Hf3TiAl8 in R3m by r2SCAN => N(EF) with SOC 0.24 per eV per atom, E_coh (SOC) 4.76 eV per atom
Cu3TaNbO8 in P1 by r²SCAN+U => cell volume per atom 11.5 A^3/atom